First-principles data

Zn2Zr3O8 in P63mc was studied in r2SCANh, where its electronic permittivity equals 4.08, its lowest optical vibration at Γ equals 51 cm⁻¹ and its highest vibration at Γ, with the longitudinal shift equals 701 cm⁻¹.

Within r2SCANh, Rb$_3$GaO$_3$ in C2/m, #12 is found to have an electronic permittivity of 2.81, a lowest optical vibration at Γ of 45 cm⁻¹ and a highest vibration at Γ, with the longitudinal shift of 656 cm⁻¹.

Within r2SCAN0, GaSiO$_3$ in P-31m, #162 is found to have an electronic permittivity of 3.09, a lowest optical vibration at Γ of 198 cm⁻¹ and a highest vibration at Γ, with the longitudinal shift of 983 cm⁻¹.

Within r2SCAN0, Zn3BeTe4 in P-43m is found to have an electronic permittivity of 6.82, a lowest optical vibration at Γ of 62 cm⁻¹ and a highest vibration at Γ, with the longitudinal shift of 435 cm⁻¹.

Within r2SCAN meta-GGA, Mg$_3$Nb$_2$O$_8$ in I4$_1$/a, #88 is found to have an electronic permittivity of 4.02, a lowest optical vibration at Γ of 58 cm⁻¹ and a highest vibration at Γ, with the longitudinal shift of 869 cm⁻¹.

Within HSE06, on the structure from r2SCAN, CuV$_2$O$_6$ in P-1, #2 is found to have an electronic permittivity of 4.48.

phenakite-type Li$_2$MoO$_4$ was studied in r2SCAN meta-GGA, where its electronic permittivity equals 2.79, its lowest optical vibration equals 56 cm⁻¹, its highest vibration at Γ, with the longitudinal shift equals 939 cm⁻¹ and its polar coupling factor 1/ε∞ − 1/ε0 equals 0.169.

MgHgSe2 in Pmn21 was studied in HSEsol, where its electronic permittivity equals 6.37, its lowest optical vibration at Γ equals 26 cm⁻¹ and its highest vibration at Γ, with the longitudinal shift equals 316 cm⁻¹.

Within r2SCANh, SrGa$_2$S$_4$ in Fddd, #70 is found to have an electronic permittivity of 4.66, a lowest optical vibration at Γ of 57 cm⁻¹ and a highest vibration at Γ, with the longitudinal shift of 415 cm⁻¹.

Ga$_2$Se$_5$ in C2/m, #12 was studied in r2SCAN meta-GGA, where its electronic permittivity equals 8.78.

Within r2SCAN meta-GGA, Sc$_2$Si$_2$O$_7$ in P2$_1$/c, #14 is found to have an electronic permittivity of 3.37, a lowest optical vibration at Γ of 97 cm⁻¹ and a highest vibration at Γ, with the longitudinal shift of 1237 cm⁻¹.

Al$_2$Si$_2$O$_7$ in C2/c, #15 was studied in r2SCAN meta-GGA, where its electronic permittivity equals 2.71, its lowest optical vibration at Γ equals 130 cm⁻¹, its highest vibration at Γ, with the longitudinal shift equals 1182 cm⁻¹ and its mean frequency of the polar vibrations equals 430 cm⁻¹.

Within r2SCAN meta-GGA, Li$_2$ZnNb$_4$O$_{12}$ in P1, #1 is found to have an electronic permittivity of 5.04, a lowest optical vibration at Γ of 94 cm⁻¹, a highest vibration at Γ, with the longitudinal shift of 902 cm⁻¹, a lowest polar vibration of 94 cm⁻¹ and a static birefringence of 1.56.

Within HSE06, on the structure from r2SCAN+U, ZnNiFe$_4$O$_8$ in F-43m, #216 is found to have an electronic permittivity of 4.87.

Within r2SCANh, Mg$_2$ZrO$_4$ in C2/m, #12 is found to have an electronic permittivity of 3.17, a lowest optical vibration at Γ of 160 cm⁻¹ and a highest vibration at Γ, with the longitudinal shift of 761 cm⁻¹.

Within r2SCAN meta-GGA, CdAlAsSe in Pca21 is found to have an electronic permittivity of 7.27, a lowest optical vibration at Γ of 45 cm⁻¹, a highest vibration at Γ, with the longitudinal shift of 384 cm⁻¹ and a mean frequency of the polar vibrations of 165 cm⁻¹.

Within r2SCAN0, YSnF$_7$ in P2$_1$, #4 is found to have an electronic permittivity of 2.03, a lowest optical vibration at Γ of 29 cm⁻¹ and a highest vibration at Γ, with the longitudinal shift of 668 cm⁻¹.

BaZnCl$_4$ in Pnna, #52 was studied in r2SCANh, where its electronic permittivity equals 2.78, its lowest optical vibration at Γ equals 20 cm⁻¹ and its highest vibration at Γ, with the longitudinal shift equals 315 cm⁻¹.

K$_2$MnBr$_5$ in I4mm, #107 was studied in HSE06, on the structure from r2SCAN+rVV10, where its electronic permittivity equals 4.01.

Within r2SCANh, delafossite CuGaO2 in R-3m is found to have an electronic permittivity of 5.02, a lowest optical vibration at Γ of 133 cm⁻¹ and a highest vibration at Γ, with the longitudinal shift of 772 cm⁻¹.

BaSb$_2$O$_6$ in P-31m, #162 was studied in PBE0, where its electronic permittivity equals 3.10, its lowest optical vibration at Γ equals 90 cm⁻¹ and its highest vibration at Γ, with the longitudinal shift equals 695 cm⁻¹.

InAlTe$_3$ in Cc, #9 was studied in HSEsol, where its electronic permittivity equals 7.97, its lowest optical vibration at Γ equals 38 cm⁻¹ and its highest vibration at Γ, with the longitudinal shift equals 370 cm⁻¹.

Within r2SCANh, lime (CaO) is found to have an electronic permittivity of 3.37, a lowest optical vibration at Γ of 289 cm⁻¹ and a highest vibration at Γ, with the longitudinal shift of 575 cm⁻¹. As measured, it has an electronic permittivity of 3.28 (square of refractive index, labelled sodium D line).

monoclinic CaGa$_2$O$_4$ was studied in r2SCANh, where its electronic permittivity equals 3.12, its lowest optical vibration at Γ equals 56 cm⁻¹ and its highest vibration at Γ, with the longitudinal shift equals 802 cm⁻¹.